DFT results

DFT-r2SCAN run on MgFeF4, (100)-cut slab, about 10 Å thick ({110} on the underlying tetragonal axes), with H for the outermost F finished: magnetic moment = 0.67 Bohr magnetons per atom
DFT-PBEsol run on Hf2Ti3N5 (I4/mmm), O substituting for N (next to 6 Ti), 20% O finished: a = 3.076 Å, c-axis length = 21.71 Å, ⟨d⟩ from the doped site to its 6 NNs = 2.155 Å, relative change in mean atomic volume = 0.195 %
BLYP run on LaYO3 (lanthanum yttriate) (P3m1), (11-20) facet, 7.6 Å film (remark: doubtful: it includes the strain energy of another functional's geometry) finished: specific surface energy = 0.90 J/m^2
DFT-r2SCAN run on Hf2CN (R-3m), neutral C-on-N antisite (CN), 28-atom cell finished: mean radial shift ⟨Δr⟩ of the defect's first neighbours (negative if inward) = -0.014 Å, displacement d_max of the most displaced host atom = 0.017 Å
DFT-PBE run on ordered Cd0.5Zn0.5Te(11-20) slab (P3m1), 8.8 Å film finished: theoretical direct band gap = 1.840 eV
DFT-r2SCAN run on ordered In0.2Ga0.8Sb (Cm) (remark: doubtful: so small a gap may close between the k-points) finished: theoretical energy gap = 0.04 eV
DFT-PBE run on Pb2CdAs2 (Cmc21) finished: hole conductivity effective mass (directional harmonic mean) = 0.258 m₀, modulus of rigidity (Hill average) = 12.81 GPa, VRH Young's modulus = 34.35 GPa, ν_VRH = 0.341, polycrystalline longitudinal elastic wave velocity vl = 2.599 km/s
DFT-PBEsol run on ZrTiNbN3(010) slab (Imm2), 4.4 Å film finished: specific surface energy = 1.49 J/m^2
DFT-PBEsol run on Mn2ZnAl (P4/mmm) finished: magnetic moment = 1.25 Bohr magnetons per atom
DFT-r2SCAN run on Sr3InN3 (P63/m) (remark: doubtful: it includes the strain energy of another functional's geometry) finished: E_f = -0.63 eV/atom
DFT-r2SCAN run on monoclinic caustic soda(010) slab (P21/m), 11.8 Å film finished: electron affinity = 1.12 eV
PBE+D3(BJ) run on tetragonal iron monotelluride (P4/nmm), freestanding sheet, 1 layer finished: theoretical energy gap = 0.00 eV
DFT (LDA) run on ordered Cd0.2Zn0.8S0.6Te0.4 (R3m) (remark: doubtful: it includes the strain energy of another functional's geometry) finished: E_f = -0.56 eV/atom
DFT-PBE run on ReMoP2As2 (P1) finished: mean density of states in a window of roughly ±0.4 eV centred on EF = 0.288 states/eV per atom
r²SCAN+D3(BJ) run on ordered MoS1.5Se0.5 (Cm), freestanding sheet, 2 layers finished: average nearest-neighbor distance = 2.419 Å, z_max − z_min of the atomic positions = 9.530 Å, mean layer spacing = 6.267 Å
HSE06@PBE run on CdI2-type MgI2 (P-3m1) finished: theoretical energy gap = 4.47 eV
DFT-r2SCAN run on KFeCl4 (potassium tetrachloridoferrate(III)) (P21/c), S substituting for Cl (SCl) (site 2 of 4), 1 in 16 finished: substitution energy = 2.54 eV
PW91 run on Al2PAs (Pmn21), (110) surface, 13.6 Å film finished: electron affinity = 3.89 eV
DFT (LDA) run on SnBiSbTe4 (R3m), freestanding sheet, 1 layer finished: energy of cleavage = 0.32 J/m^2
PET-OMat-S+D3(BJ) (machine-learned potential) run on skippenite (Bi2Se2Te), freestanding sheet, 1 layer finished: energy of cleavage = 0.35 J/m^2
DFT-PBE run on InGaNAs (P3m1), Si substituting for In, 1 in 9 finished: substitution energy = -1.15 eV
WC run on SiGe (P21) finished: theoretical max. energy gap near EF = 0.382 eV, theoretical gap between the highest occupied and lowest unoccupied levels = 0.382 eV; vs expt.: Si0.5Ge0.5 (alloy, amorphous): optical gap 1.43 eV (film, hydrogenated a-Si,Ge:H, about 50 at.% Ge, magnetron sputtered, Tauc plot)
r²SCAN+D3(BJ) run on HfSn3S8 (Cm), Bi substituting for Sn (site 3 of 3), 1 in 6 (remark: doubtful: the moment doesn't fit the electron count, so bands are partly filled on this k-mesh) finished: total magnetic moment per cell = 0.627 μ_B, largest on-site spin moment = 0.066 μ_B
DFT-PBEsol run on PbCdTe2 (R-3m) finished: a = 4.393 Å, c-axis length = 21.43 Å, theoretical density = 7.995 g cm⁻³, average nearest-neighbor distance = 3.058 Å, shortest nearest-neighbor distance = 3.011 Å